| compound | case | functional | remark | relative energy of the identically strained bulk counterpart (unstrained monoclinic P21/c bulk taken as zero) [meV per cation] |
|---|---|---|---|---|
| free-standing HfO₂ slab (parent phase: tetragonal P42/nmc, orientation: (100), cation layers: 8) | indexed on a 3.6 × 3.6 × 5.2 Å cell, at -1.5% biaxial strain, bare | r2SCAN on r2SCAN+rVV10 geometries | not checked against measurements | 169.8 |
| substrate-free Hf₀.₅Zr₀.₅O₂ film with a thickness of 6 cation layers, cut parallel to the (010) plane of the polar Pca21 crystal | polar axis c, Hf and Zr in alternate planes, at +1.5% biaxial strain, bare | PBEsol on r2SCAN+rVV10 geometries | not checked against measurements | 76.2 |
| a free-standing (010) film of 6 cation layers cut from polar orthorhombic (Pca21) ZrO2 | polar axis c, at +3% biaxial strain, bare | PBEsol on r2SCAN+rVV10 geometries | not checked against measurements | 128.1 |